Calculations on a Zn atom (bonded to 5 O; to 4 O without the defect; 3.84 Å from the defect) at an O vacancy holding one H (charge +1; as H on metal; the missing O was bonded to 1 In, 1 Ga and 2 Zn; nearest metals Ga at 1.9 Å, In at 2.3 Å, Zn at 2.6 Å, Zn at 3.1 Å and In at 3.6 Å) in am-InGaZnO4 with LAK on r2SCAN geometries (remark: such values missed their lab check; a learned potential made the glass; includes a lasting rearrangement of the glass) yield an electric quadrupole interaction constant C_Q(⁶⁷Zn) of -22.0 MHz.